Relaxed structures from a DFT study of SiH3SiH2SiH2 adsorbed on Si-terminated Mo3Si(110) precovered with 17.0 O per nm²

They can include metastable forms and reference structures, such as a clean host or a free molecule. Learned potentials proposed many of the starting structures, and made any amorphous part.

A slab (H7Mo48O23Si27), relaxed in rev-vdW-DF2 with the first 32 atoms held:
105
Lattice="11.9807 0 0 -3.9936 11.2955 0 0 0 27.5" pbc="T T F"
Si 5.99 0 6
Si 9.984 1.412 6
Si 1.997 2.824 6
Si 5.99 4.236 6
Si -1.997 5.648 6
Si 1.997 7.06 6
Si 5.99 8.472 6
Si -1.997 9.884 6
Mo 0.499 0.706 6.865
Mo 3.494 0.706 6.865
Mo -0.499 3.53 6.865
Mo 8.486 3.53 6.865
Mo 4.493 6.354 6.865
Mo 7.488 6.354 6.865
Mo 0.499 9.178 6.865
Mo 3.494 9.178 6.865
Mo 7.987 0.706 7.729
Mo 5.99 2.118 7.729
Mo 3.994 3.53 7.729
Mo 1.997 4.942 7.729
Mo 0 6.354 7.729
Mo -1.997 7.766 7.729
Mo 7.987 9.178 7.729
Mo 5.99 10.589 7.729
Mo 1.498 2.118 8.594
Mo 10.483 2.118 8.594
Mo 6.489 4.942 8.594
Mo 9.485 4.942 8.594
Mo 2.496 7.766 8.594
Mo 5.491 7.766 8.594
Mo -1.498 10.589 8.594
Mo 1.498 10.589 8.594
Si 4.029 1.396 9.422
Si 4.009 5.587 9.447
Si 0.042 8.505 9.436
Si 7.981 11.275 9.388
Si 8.005 2.841 9.48
Si 0.016 4.276 9.464
Si 7.985 7.009 9.474
Si 4.043 9.966 9.479
Mo 6.582 0.771 10.345
Mo 2.479 3.571 10.309
Mo 1.462 6.314 10.34
Mo -2.495 9.125 10.297
Mo 6.552 9.197 10.293
Mo 5.43 3.505 10.399
Mo -1.456 6.385 10.397
Mo 9.482 0.63 10.567
Mo 3.96 7.716 10.927
Mo 2.003 0.718 11.034
Mo -0.029 2.135 10.987
Mo 10.038 3.617 11.068
Mo 2.109 9.214 11.245
Mo 0.001 10.635 11.162
Mo 5.915 6.306 11.348
Mo 8.011 5.015 11.426
Mo 8.355 7.742 11.983
Mo -0.319 7.925 12.017
Mo 7.746 10.402 11.964
Mo 4.285 2.051 12.064
Mo 7.715 2.297 12.104
Mo 3.262 5.022 12.071
Mo 0.623 4.921 12.211
O 10.755 0.919 12.352
O 4.919 0.293 12.773
O -0.786 9.758 12.885
Mo 8.568 0.058 13.046
O 9.607 3.035 13.039
O 2.484 1.24 13.053
Si 5.644 3.928 13.087
O 6.594 7.351 13.061
Si 5.241 8.316 13.065
O 1.428 8.472 13.069
O 3.026 10.282 13.146
Si 1.269 2.351 13.173
O 7.275 4.011 13.187
O 5.026 5.431 13.18
O 8.783 5.992 13.18
Si 2.805 7.533 13.24
O 5.897 9.832 13.216
Si -1.568 6.063 13.253
O 1.962 3.799 13.435
O 2.169 6.067 13.53
O 8.686 9.244 13.496
O 7.122 1.306 13.821
Si 10.531 1.879 13.762
O 4.814 2.792 13.894
O -0.6 4.963 13.896
Si 5.962 0.08 14.045
O -1.215 7.573 13.97
Si -1.749 9.229 14.131
O 4.074 7.989 14.224
O 0.071 2.056 14.319
O 9.544 0.874 14.554
O 1.425 10.949 15.417
H 3.048 1.653 15.497
Si -1.358 9.912 16.338
H -0.277 8.961 16.73
Si 3.087 0.884 16.771
H -2.632 9.439 16.977
H 6.09 1.927 17.065
H 1.919 1.346 17.594
Si 5.135 1.137 17.892
H 1.713 11.115 18.278
H 4.871 1.91 19.149

A slab (H7Mo48O23Si27), relaxed in rev-vdW-DF2 with the first 32 atoms held:
105
Lattice="11.9807 0 0 -3.9936 11.2955 0 0 0 27.5" pbc="T T F"
Si 5.99 0 6
Si 9.984 1.412 6
Si 1.997 2.824 6
Si 5.99 4.236 6
Si -1.997 5.648 6
Si 1.997 7.06 6
Si 5.99 8.472 6
Si -1.997 9.884 6
Mo 0.499 0.706 6.865
Mo 3.494 0.706 6.865
Mo -0.499 3.53 6.865
Mo 8.486 3.53 6.865
Mo 4.493 6.354 6.865
Mo 7.488 6.354 6.865
Mo 0.499 9.178 6.865
Mo 3.494 9.178 6.865
Mo 7.987 0.706 7.729
Mo 5.99 2.118 7.729
Mo 3.994 3.53 7.729
Mo 1.997 4.942 7.729
Mo 0 6.354 7.729
Mo -1.997 7.766 7.729
Mo 7.987 9.178 7.729
Mo 5.99 10.589 7.729
Mo 1.498 2.118 8.594
Mo 10.483 2.118 8.594
Mo 6.489 4.942 8.594
Mo 9.485 4.942 8.594
Mo 2.496 7.766 8.594
Mo 5.491 7.766 8.594
Mo -1.498 10.589 8.594
Mo 1.498 10.589 8.594
Si 4.019 1.396 9.397
Si 4.012 5.594 9.444
Si 0.026 8.495 9.419
Si 7.968 11.283 9.392
Si 7.984 2.8 9.495
Si 0.018 4.27 9.468
Si 7.984 7.009 9.478
Si 4.043 9.992 9.478
Mo 2.488 3.573 10.306
Mo 1.467 6.315 10.334
Mo -2.512 9.124 10.292
Mo 6.555 9.203 10.296
Mo 5.433 3.507 10.389
Mo -1.453 6.397 10.403
Mo 6.521 0.739 10.499
Mo 9.483 0.613 10.638
Mo 3.983 7.74 10.921
Mo 1.995 0.711 11.027
Mo -0.02 2.128 11.006
Mo 10.041 3.612 11.063
Mo 2.077 9.143 11.111
Mo -0.065 10.585 11.084
Mo 8.024 5.029 11.417
Mo 5.938 6.323 11.36
Mo 4.336 1.998 12.027
Mo 8.374 7.766 12.002
Mo -0.319 7.968 12.022
Mo 7.725 10.416 11.976
Mo 7.769 2.321 12.146
Mo 3.278 5.048 12.054
Mo 0.642 4.943 12.211
O 5.408 0.212 12.382
O 10.75 0.937 12.434
O -0.703 9.83 12.908
O 2.575 1.242 13.036
O 1.501 8.56 13.013
O 9.665 3.099 13.063
Si 5.661 3.92 13.058
O 6.615 7.358 13.075
Si 5.27 8.34 13.085
Si 1.364 2.368 13.152
O 7.29 4.047 13.188
O 5.032 5.417 13.178
O 8.822 6.008 13.182
Si 2.832 7.566 13.206
Mo 8.688 0.142 13.287
Si -1.534 6.111 13.277
O 5.93 9.844 13.326
O 2.035 3.826 13.413
O 2.154 6.112 13.49
O -3.252 9.277 13.499
O 3.261 10.327 13.69
Si 10.633 1.988 13.797
O 4.846 2.749 13.843
O 7.173 1.411 13.893
O -0.56 5.011 13.912
Si 6.018 0.157 14.007
O -1.178 7.628 13.993
Si -1.706 9.297 14.13
O 4.107 7.926 14.218
O 0.182 2.117 14.322
O 9.669 1.038 14.699
O 1.01 11.219 15.136
H 2.797 1.851 15.537
Si -1.372 10.039 16.325
Si 2.971 1.027 16.764
H 5.949 2.173 16.811
H -0.245 9.161 16.753
H -2.62 9.503 16.969
Si 5.094 1.345 17.71
H 1.868 1.417 17.705
H 5.75 0.036 17.992
H 4.951 2.073 19.011

A slab (H7Mo48O23Si27), relaxed in rev-vdW-DF2 with the first 32 atoms held:
105
Lattice="11.9807 0 0 -3.9936 11.2955 0 0 0 27.5" pbc="T T F"
Si 5.99 0 6
Si 9.984 1.412 6
Si 1.997 2.824 6
Si 5.99 4.236 6
Si -1.997 5.648 6
Si 1.997 7.06 6
Si 5.99 8.472 6
Si -1.997 9.884 6
Mo 0.499 0.706 6.865
Mo 3.494 0.706 6.865
Mo -0.499 3.53 6.865
Mo 8.486 3.53 6.865
Mo 4.493 6.354 6.865
Mo 7.488 6.354 6.865
Mo 0.499 9.178 6.865
Mo 3.494 9.178 6.865
Mo 7.987 0.706 7.729
Mo 5.99 2.118 7.729
Mo 3.994 3.53 7.729
Mo 1.997 4.942 7.729
Mo 0 6.354 7.729
Mo -1.997 7.766 7.729
Mo 7.987 9.178 7.729
Mo 5.99 10.589 7.729
Mo 1.498 2.118 8.594
Mo 10.483 2.118 8.594
Mo 6.489 4.942 8.594
Mo 9.485 4.942 8.594
Mo 2.496 7.766 8.594
Mo 5.491 7.766 8.594
Mo -1.498 10.589 8.594
Mo 1.498 10.589 8.594
Si 7.964 11.259 9.326
Si 4.056 1.375 9.435
Si 7.997 2.849 9.45
Si 0.014 4.301 9.449
Si 4.014 5.601 9.448
Si -0.033 8.5 9.447
Si 4.019 9.921 9.44
Si 7.945 7.049 9.492
Mo 2.517 3.559 10.288
Mo 1.478 6.303 10.334
Mo 9.517 0.633 10.391
Mo 6.615 0.742 10.372
Mo 5.466 3.465 10.399
Mo -1.488 6.381 10.388
Mo 6.503 9.257 10.442
Mo -2.599 9.184 10.45
Mo 0.038 2.164 10.923
Mo 4.034 7.693 10.992
Mo 2.05 0.74 11.051
Mo 10.036 3.545 11.066
Mo 2.076 9.169 11.208
Mo 0.064 10.602 11.257
Mo 8.019 4.892 11.355
Mo 5.892 6.215 11.38
Mo -0.298 7.815 12.025
O -2.878 10.639 12.037
O 10.915 0.712 12.136
Mo 4.338 1.948 12.116
Mo 7.798 2.207 12.093
Mo 3.25 4.956 12.077
Mo 8.289 7.545 12.069
Mo 0.632 4.862 12.183
Mo 7.43 10.014 12.686
Mo 4.969 10.922 12.661
Si 6.357 0.231 12.904
O -0.861 9.591 12.896
O 3.154 10.052 12.914
O 2.555 1.287 13.042
O 9.682 2.814 13.021
Si 1.311 2.365 13.13
Si 5.697 3.833 13.088
O 6.569 7.055 13.146
O 1.403 8.438 13.066
O 4.762 0.132 13.153
O 7.323 3.921 13.196
O 4.987 5.296 13.192
O 8.852 5.823 13.153
Si 2.733 7.45 13.219
Si -1.509 5.93 13.255
Si 5.194 8.02 13.308
O 2.006 3.787 13.452
O 2.037 6.008 13.463
Si 10.646 1.637 13.612
O 7.402 1.107 13.811
O 8.639 8.717 13.777
O 4.894 2.704 13.921
O -0.571 4.803 13.884
O 5.895 9.373 13.897
O -1.113 7.396 14.044
O 0.144 1.924 14.237
Si -1.74 8.984 14.166
O 9.856 0.44 14.324
O 3.922 7.7 14.352
H 1.832 10.392 15.569
H 2.288 0.219 15.908
H 1.257 6.774 15.897
Si -1.278 10.105 16.157
Si 1.002 9.852 16.686
Si 1.478 7.595 17.122
H -2.149 9.496 17.209
H 2.886 7.447 17.589
H 1.246 10.684 17.904
H 0.547 7.126 18.191

A slab (Mo48O23Si24), relaxed in rev-vdW-DF2 with the first 32 atoms held:
95
Lattice="11.9807 0 0 -3.9936 11.2955 0 0 0 27.5" pbc="T T F"
Si 5.99 0 6
Si 9.984 1.412 6
Si 1.997 2.824 6
Si 5.99 4.236 6
Si -1.997 5.648 6
Si 1.997 7.06 6
Si 5.99 8.472 6
Si -1.997 9.884 6
Mo 0.499 0.706 6.865
Mo 3.494 0.706 6.865
Mo -0.499 3.53 6.865
Mo 8.486 3.53 6.865
Mo 4.493 6.354 6.865
Mo 7.488 6.354 6.865
Mo 0.499 9.178 6.865
Mo 3.494 9.178 6.865
Mo 7.987 0.706 7.729
Mo 5.99 2.118 7.729
Mo 3.994 3.53 7.729
Mo 1.997 4.942 7.729
Mo 0 6.354 7.729
Mo -1.997 7.766 7.729
Mo 7.987 9.178 7.729
Mo 5.99 10.589 7.729
Mo 1.498 2.118 8.594
Mo 10.483 2.118 8.594
Mo 6.489 4.942 8.594
Mo 9.485 4.942 8.594
Mo 2.496 7.766 8.594
Mo 5.491 7.766 8.594
Mo -1.498 10.589 8.594
Mo 1.498 10.589 8.594
Si 4.016 1.398 9.396
Si 4.011 5.593 9.443
Si 0.027 8.491 9.421
Si 7.969 11.281 9.389
Si 7.983 2.801 9.492
Si 0.017 4.27 9.471
Si 7.979 7.009 9.482
Si 4.041 9.988 9.477
Mo 2.491 3.573 10.305
Mo 1.464 6.318 10.333
Mo -2.512 9.117 10.287
Mo 6.553 9.209 10.303
Mo 5.433 3.505 10.391
Mo -1.455 6.394 10.406
Mo 6.522 0.74 10.498
Mo 9.474 0.612 10.632
Mo 3.982 7.736 10.92
Mo 1.995 0.709 11.033
Mo -0.019 2.121 11.002
Mo 10.039 3.604 11.066
Mo 2.075 9.138 11.117
Mo -0.067 10.581 11.08
Mo 8.02 5.007 11.401
Mo 5.932 6.321 11.357
Mo 4.343 1.991 12.031
Mo 8.383 7.744 11.994
Mo -0.342 7.975 12.033
Mo 7.751 10.424 11.984
Mo 7.762 2.326 12.143
Mo 3.273 5.053 12.052
Mo 0.633 4.923 12.199
O 5.415 0.206 12.361
O 10.754 0.926 12.424
O -0.703 9.823 12.88
O 2.582 1.242 13.044
O 1.495 8.557 13.013
O 9.666 3.085 13.064
Si 5.657 3.923 13.06
O 6.62 7.348 13.074
Si 5.274 8.326 13.09
Si 1.366 2.361 13.152
O 7.285 4.047 13.191
O 5.026 5.419 13.177
O 8.83 5.997 13.164
Si 2.824 7.564 13.213
Mo 8.687 0.133 13.275
Si -1.526 6.1 13.291
O 5.922 9.834 13.318
O 2.033 3.822 13.405
O -3.253 9.28 13.426
O 2.147 6.109 13.485
O 3.266 10.312 13.65
Si 10.637 1.976 13.795
O 4.837 2.753 13.838
O 7.172 1.391 13.874
O -0.56 4.979 13.902
Si 6.01 0.13 14.008
O -1.154 7.618 13.966
O 4.106 7.917 14.218
Si -1.707 9.373 14.214
O 0.185 2.106 14.321
O 9.669 1.021 14.688
O 0.992 11.177 15.114
